First-principles data

orthorhombic ThBa3Se7 [Imm2, #44] by HSE06, corrected for spin-orbit coupling -> enthalpy of formation -1.85 eV per atom
rock-salt europous oxide by PBEsol -> a 4.961 Å [lab value: a = 5.141 Å]